Computed values

* Ba$_4$SbAsO [I4mm]: r²SCAN+rVV10 gap slope with pressure -44.3 meV/GPa, calculated gap slope with log volume 1.73 eV, calculated least direct gap slope with log volume 1.73 eV, hydrostatic bulk modulus 39.0 GPa
* CuAlCl4 [P-42c]: r²SCAN gap slope with pressure 133 meV/GPa, calculated gap slope with log volume -1.79 eV, calculated least direct gap slope with log volume -2.06 eV, hydrostatic bulk modulus 13.5 GPa
* α-Bi(SeO$_3$)Cl: r²SCAN gap slope with pressure -84.0 meV/GPa, calculated gap slope with log volume 1.76 eV, calculated least direct gap slope with log volume 1.51 eV, hydrostatic bulk modulus 20.9 GPa
* C$_{11}$H$_{12}$N$_2$OS [P-1]: r²SCAN+rVV10 gap slope with pressure -111 meV/GPa, calculated gap slope with log volume 1.37 eV, calculated least direct gap slope with log volume 0.98 eV, hydrostatic bulk modulus 12.3 GPa
* BaLaON [Pca2$_1$]: r²SCAN gap slope with pressure 18.1 meV/GPa, calculated gap slope with log volume -1.06 eV, hydrostatic bulk modulus 58.6 GPa
* C$_{15}$H$_{10}$CsNO$_5$ [P2$_1$]: r²SCAN+rVV10 gap slope with pressure -15.1 meV/GPa, calculated gap slope with log volume 0.25 eV, calculated least direct gap slope with log volume 0.25 eV, hydrostatic bulk modulus 16.3 GPa
* GeSb2Se4 [R-3m]: r²SCAN+rVV10 gap slope with pressure -151 meV/GPa, calculated gap slope with log volume 5.50 eV, calculated least direct gap slope with log volume 5.50 eV, hydrostatic bulk modulus 36.5 GPa
* CrCl$_3$·6H$_2$O [C2/c]: r²SCAN+U+rVV10 gap slope with pressure 16.9 meV/GPa, calculated gap slope with log volume -0.36 eV, calculated least direct gap slope with log volume -0.35 eV, log moment slope with log volume 0.02, hydrostatic bulk modulus 21.5 GPa